Computed values

W3Pd on top of a-ZrO2 by DFT (r2SCAN) (remark: a learned potential made the glass; this method failed a lab check: effective work function on HfO₂) → effective work function of the metal on the dielectric 4.112 eV